Simulation summary

Q: What does r2SCAN with HSE06 band edges give for the Zn(Cd) defect in ordered Cd0.2Zn0.8Se [I-4m2] (in the growth environment that most promotes this defect)?
A: The formation energy at the VBM for charge state 0 is -0.03 eV.